Q: What does ωB97M-V/SMD//B3LYP-D4 with no outer waters give for the monoanion [TaO(C2H3O2)2(OH)2(H2O)]⁻ in water solution (distorted octahedral, singlet, ligand bound by 2 carboxyl O; ligand, in any protonation state: acetate)?
A: The IAO-derived charge on the tantalum atom is 1.88 e, the mean intrinsic atomic orbital charge per acetate ligand is -0.61 e, the average OH ligand charge (IAO) is -0.44 e, the net IAO charge on the coordinated water molecule is 0.03 e, the IAO charge on the oxo ligand is -0.81 e and the highest IAO charge on any H atom is 0.403 e.

Task: estimate the DD-PBE0 on HSE06 geometries result for the Mg_Si-Be_Si associate in 4H-carborundum (4H polytype, charge 0, spin 1, on the hexagonal site of Si and the hexagonal site of Si, about C1 symmetry, nucleus: C with 1 Be at 1.79 Å, 2 Si at 1.85 to 1.86 Å and 1 Mg at 2.14 Å, 3.58 Å from the atom with the most spin) (remark: may be spin-contaminated).
Answer: ¹³C Fermi contact term a 1.99 MHz, dipolar ¹³C hyperfine coupling constant T (A∥ = a_iso + 2T) 8.81 MHz and N↑ − N↓ in the atom's Voronoi cell 0.199 electrons

Task: estimate the r2SCAN+rVV10 result for a Mn adatom on W(211) (remark: this method missed its lab check on barriers; the slab's magnetism may be an artefact).
Answer: ΔE_hop, easy direction 0.388 eV, adatom migration barrier for hopping in the second most favourable direction 1.362 eV and barrier for replacement of a surface-layer atom by the adatom (exchange process) 2.353 eV

Q: What does r2SCAN with half a core hole give for an O atom (neighbours In at 2.19 Å (which has 5 O), In at 2.22 Å (5 O), In at 2.23 Å (5 O), In at 2.44 Å (6 O)) in amorphous In-Zn oxide (In:Zn = 5:1) (defect-free, quenched sample 4, 1 eV broadening, energy scale calibrated to ZnO's measured peak) (remark: such values missed their lab check; a learned potential made the glass)?
A: The O K-edge onset energy (σ = 0.25 Mb) is 531.32 eV, the normalized first moment of the O K-edge XAS spectrum over 528–548 eV is 537.74 eV and the position of the only O K-edge absorption peak is 534.0 eV.

Q: What does r2SCAN+rVV10 give for S on Se's site in orthorhombic Sb2Se3 [Pnma] (on the 4c site with 3 Sb neighbours at a mean 2.76 Å)?
A: The Bader charge of the S atom in charge state +2 is -0.53 e and the Bader charge of the S atom in charge state 0 is -0.82 e.

Q: What does optB88-vdW//rev-vdW-DF2 give for the reaction Rh(C2H4)2(Cp)* → Rh(cyclo[CCHCHCHCH])(C2H4)2* + H* on Rh(211) precovered with 7.9 O per nm² (1.78 nm² of surface per periodic cell) (remark: the same calculation in rev-vdW-DF2 missed its lab check on clean surfaces' barriers; the layer rearranges into a higher form than its reference, and a lower one may exist; an adsorbate's ring lies on the surface, and has nearly left its metal; an adsorbed state may be short-lived; the barrier may be too high, as the path starts above the reactants' lowest state)?
A: The activation barrier relative to the adsorbed reactant is 1.13 eV.

Task: estimate the ωB97M-V//r2SCAN+rVV10 result for F2 on GaN(0001) where each top Ga atom carries either NH2 (three in four) or NH3 (one in four) (coverage 0.95 × 10¹⁴ cm⁻², molecular state) (remark: not checked against measurements; the slab has an unscreened polarization field; at best metastable, as a reacted form is lower in r2SCAN+rVV10).
Answer: ΔE_ads (negative means binding) 0.00 eV

Q: What does r2SCAN-D4/SMD//B3LYP-D4 give for the aqueous cleavage of the Hf-O bond of Hf(OH)3-OHf(OH)3 (a cluster model of HfO2) by oxalic acid (pathway with the entering group first bound to the metal, at 1 M etchant with 3 more explicit waters) (remark: this method missed its lab check; the metal has fewer neighbors than in many solids, so may react far more easily than its film; the metal may hold too few waters; ωB97M-V's barriers on metals are below measured ones; forms with a further bridge, which can be much lower, were left out)?
A: The Gibbs free energy barrier at 25 °C (largest rise from the reactants or any preceding minimum, including off-path minima) is 53.2 kJ/mol and the base-10 logarithm of the per-bond Eyring rate in s⁻¹ at 25 °C and an etchant concentration of 1 mol L⁻¹ is 3.5.

Task: estimate the rev-vdW-DF2 result for the surface reaction MoBr4_ads → MoBr3_ads + Br_ads on Mo(110) with 10.7 × 10¹⁴ cm⁻² of preadsorbed O (1.12 nm² of surface per periodic cell) (remark: this method missed its lab check on clean surfaces' barriers; the layer has a lower arrangement that the search missed; the layer rearranges into a higher form than its reference, and a lower one may exist; the clean surface's value is doubtful).
Answer: change in transition-state energy from the clean surface, with both energies relative to the gas 3.30 eV

Q: What does r2SCAN+rVV10 give for a threefold-coordinated Ga atom with one dangling bond and three N neighbours, near the interface between SiO2 and the polar faces of Al0.25Ga0.75N (0.6 Å into the Al0.25Ga0.75N from interface 1, the metal face, (0001), of Al0.25Ga0.75N against SiO2, total charge 0, reaction: Ga-H + H′2 → Ga-H′ + HH′) (remark: one path at one site in one model; more than one step, with one saddle converged; not checked against measurements)?
A: The energy of the transition state with respect to a lone neutral passivated site and a free H2 molecule is 0.45 eV.

Task: estimate the DD-r2SCAN result for P on O's site in wurtzite ZnO [P63mc] (net spin 1 μB at charge +6 and 0 μB at charge +5) (remark: it has rearranged away from the named sites; the same atoms are lower as another defect; an unsure charge correction).
Answer: offset ΔQ of the potential energy curve minima for charge states +6 and +5 8.51 amu^½ Å and maximum ionic displacement between the +6 and +5 charge states 0.60 Å

Task: estimate the r²SCAN result for an added N atom (bonded to 2 Hf at 2.01 to 2.08 Å and 2 Zr at 2.07 to 2.40 Å; 4.0 Å into the orthorhombic Hf0.5Zr0.5O2 from the electrode's outer plane that the polarization points towards) at N on O's site (4.0 Å into the orthorhombic Hf0.5Zr0.5O2 from the electrode's outer plane that the polarization points towards) in a stack of TiN(111)/o-Hf0.5Zr0.5O2/TiN(111) heterostructure with extra O at an areal density of 5.6 nm⁻² (remark: one small model of the interface; the oxide has a head-to-head domain wall).
Answer: q_Bader(N) in the ground state -1.69 e and number of electrons gained by the core-ionized atom in bands within ~1 eV of E_F 0.00